First-principles data

When MgHf2Nb in Pmm2 is calculated with GGA-PBE, the formation energy per atom is 0.18 eV/atom.
When SrZnNF in P4/nmm is calculated with TPSS, the calculated direct gap Eg,dir is 1.304 eV.
We ran PET-OMAD-S (machine-learned potential) on TaNbV2O10 in Pm (+1.2% biaxial strain in the (100) plane) and found that its strain energy Es is 3.897 meV per atom and its mean in-plane stress (negative in compression) is 3.837 GPa.
When Li4NbO4 in I4/m is calculated with GGA-PBEsol, the volume per atom is 10.5 Å^3/atom.